Calculated properties

DD-r2SCAN predicts that a Cr dopant on an Al site in zinc-blende AlAs (space group F-43m) (in its lowest form at each charge) (remark: not checked against measurements) has an elastic dipole P at charge +1, Fermi level at the valence band maximum, with P_ij = P δ_ij (positive for expansion of the host) of 0.1 eV.
harmonic transition-state theory on r2SCAN+rVV10//rev-vdW-DF2 predicts that the reaction CO2* → CO* + O* on Mo(321) precovered with 9.0 CO per nm² (1.11 nm² cell) (remark: the same calculation in rev-vdW-DF2 missed its lab check on clean surfaces' barriers; the surface itself rearranges; the layer rearranges into a lower form than its reference; the layer rearranges into a higher form than its reference, and a lower one may exist; the layer has a lower arrangement that the search missed; the barrier may be far too high, as the path may not begin at the reactant's lowest pose; the search may have missed a lower arrangement of the layer) has a log10(k_rev/s⁻¹) at 300 °C, per site at unit coverages of 1.2.
r2SCAN-D4//ωB97X-D3(BJ) gives gaseous TiCl4(PH3) (name: tetrachloro(phosphine)titanium) (remark: not checked against measurements) an adiabatic electron affinity (optimised anion fragmented but still loosely held together) of 2.42 eV and a VDE of the anionic complex of weakly interacting fragments of 2.87 eV.
DFT-r2SCAN gives a Ga atom (bonded to 5 O; 3.03 Å from the defect) at interstitial H (charge +1; as a hydroxyl; nearest metals Ga at 2.4 Å, Ga at 2.5 Å, Ga at 2.8 Å, Ga at 3.0 Å and Ga at 3.1 Å) in amorphous Ga2O3 (a-Ga2O3) (remark: not checked against measurements; a learned potential made the glass; includes a lasting rearrangement of the glass; without the cell's charged background, about 0.2 eV higher per unit of positive charge; with the core hole its sign may differ) an initial-state gallium 1s core-electron binding energy minus its mean value in the film without defects of -0.02 eV and an initial-state ΔBE(Ga 1s) vs. the same atom without the defect of 0.26 eV.
r2SCAN with semicore states predicts that an O atom (bonded to 4 In at 2.07 to 2.28 Å) in In-Ga-O in the amorphous phase (In:Ga at. ratio 1:1) (defect-free, quenched sample 7) (remark: such values missed their lab check; a learned potential made the glass) has a ¹⁷O QCC (C_Q) of -2.76 MHz.
DLPNO-CCSD(T)/CBS//B3LYP-D4 plus ωB97M-V/SMD solvation gives the reaction H3PO4(aq) + Hf(OH)3(NHHf(OH)3)(aq) → P(O)(OH)2(OHf(OH)3)(aq) + Hf(OH)3(NH2)(aq) (undissociated molecules at 1 mol/L in pure water, no explicit solvent) (remark: checked against only a few measurements) a reaction free energy at 25 °C of -86.6 kJ/mol.
PBEsol on rescaled r2SCAN geometries gives an excess carbon atom in a-Ta36Si14N50 (in one cell, at the highest saddle of the easiest endless path, with nearby atoms Si 1.84, Ta 2.03, Ta 2.11, Ta 2.37 Å away, without zero-point energy) (remark: not checked against measurements; a most stable site has a host atom moved to another place, and a lower one may have been missed; for H in metallic glasses such barriers are mostly above the measured ones; a learned potential made the glass) a diffusion activation energy of 2.85 eV.
harmonic transition-state theory on r2SCAN+rVV10//rev-vdW-DF2 predicts that the reaction Ir(acac)3* → Ir(CH3C(O)CC(CH3)O)(acac)2* + H* on Ir(111) precovered with 11.2 Al per nm² (1.61 nm² cell, acac: acetylacetonate) (remark: the same calculation in rev-vdW-DF2 missed its lab check on clean surfaces' barriers; the surface itself rearranges; the layer rearranges into a higher form than its reference, and a lower one may exist; the search may have missed a lower arrangement of the layer; may be too fast, as any rise to the separated fragments isn't counted) has a log10(k_f/s⁻¹) at 200 °C of -0.1, a log10(k_f/s⁻¹) at 300 °C of 2.2, a log10(k_f/s⁻¹) at 400 °C of 3.9 and a log10 of the fraction of gas-phase collisions with the surface that lead to reaction at 300 °C of 0.0.
r2SCAN+rVV10 predicts that a W dopant on a Sb site in BiSbTe3 (space group P2/m) (an ordered alloy) (remark: this charge state isn't settled) has a nearest-neighbor W-Te distance (charge state +2) of 2.72 Å and a W displacement from the ideal lattice site, charge state +2 of 0.10 Å.
PBEsol ΔSCF on r2SCAN+rVV10 geometries predicts that a C atom (bonded to 3 H and C; one of 8 alike) of intact adsorbed Hf(OiPr)4 on amorphous SiO2 surface at a coverage of 4.1 OH per nm² (coverage 0.34 per nm²) (remark: its lab check passed, but had no case like this; one small patch, and a learned potential made the glass; the surface is metastable, as it has a lower form; at best metastable, as a reacted form is lower) has a C 1s BE (vs. E_vac of the adsorbate-free surface, one-point calibration to experiment) of 289.97 eV.
HSE06 on r2SCAN geometries gives an In atom (neighbours O at 2.06, 2.14, 2.18 and 2.24 Å; nearest metal In at 3.29 Å; 1.95 Å from the defect) with the most spin in its sphere at an O vacancy with one H 2.5 Å away (charge 0; as H on metal; the missing O was bonded to 3 In and 1 Zn; the metals nearest to the vacant site are In at 2.0 Å, In at 2.4 Å, In at 2.5 Å, In at 2.5 Å and Zn at 3.7 Å) in amorphous In-Zn oxide (In:Zn = 5:1) (remark: a learned potential made the glass; it may ionize in a larger cell; this form is never the stable one in HSE06) a s-channel spin population in the atom's projector augmented-wave sphere of 0.128 electrons, a p-electron spin moment of the atom within its PAW sphere of 0.081 electrons and a net spin of d character in the atom's projector augmented-wave sphere of 0.006 electrons.
HSE06 ΔSCF on r2SCAN+rVV10 geometries predicts that a Cl atom (in a molecule with no bond to the surface; bonded to Cl) of intact adsorbed Cl2 on β-Si3N4(0001) with 6.0 NH2 and 6.0 NH per nm² (coverage 0.67 per nm²) (remark: its lab check passed, but had no case like this; less sure, as electrons probably drifted into a level that the hole pulls down; a charge-transfer final state, so the main line may lie higher) has a Cl 2p3/2 BE (vs. E_vac of the adsorbate-free surface, one-point calibration to experiment) of 202.40 eV.
rev-vdW-DF2 gives an ordered monolayer of the thiol C6HF5S (R-SH → RS* + H*, R = pentafluorophenyl, H* on a surface anion) on pristine (101) face of TiO2 in the anatase structure (2.07 molecules per nm², 2 per cell) (remark: this kind of calculation missed its lab check) a SAM thickness (uncoated surface's top atom to molecules' top atom, H atoms excluded) of 4.6 Å.
DFT-HSE06 predicts that a N–Ga defect pair (N_O–Ga_Zn) in wurtzite ZnO (charge +1, spin 1/2, about Cs symmetry, nucleus: O with 4 Zn at 1.94 to 2.03 Å, 3.16 Å from the atom with the most spin) has a ¹⁷O A-tensor eigenvalue of smallest magnitude of -0.66 MHz, a ¹⁷O principal hyperfine coupling constant (middle by magnitude) of -0.70 MHz, an oxygen-17 hyperfine interaction tensor eigenvalue farthest from zero of -27.6 MHz and a core-polarization contribution to the ¹⁷O isotropic hyperfine coupling constant of 7.68 MHz.
r2SCAN+rVV10 predicts that Hf/WC(0001) (W-terminated, clean), single adatom has a nearest-neighbor W distance at the saddle point of the minimum-barrier hop of 2.62 Å, a height above the topmost atom of the clean surface at the saddle point of the lowest-barrier hop of 2.12 Å, a Bader partial charge at the lowest-barrier hop's transition state of 0.66 e and an abs(m_s) of the adatom from Hirshfeld partitioning, saddle point of the lowest-barrier hop of 1.03 μB.
DFT-r2SCAN predicts that BaF2 (space group Fm-3m) (fluorite-type structure, in tension along [100], other stresses relaxed) (remark: past the first instability in r2SCAN) has a transverse strain along [010] at 47.5% tensile strain of -3.8 %, a transverse strain along [010] at 50% tensile strain of -3.2 %, a transverse strain along [010] at 52.5% tensile strain of -2.6 %, a transverse strain along [010] at 55% tensile strain of -1.8 % and a transverse strain along [010] at 57.5% tensile strain of -0.9 %.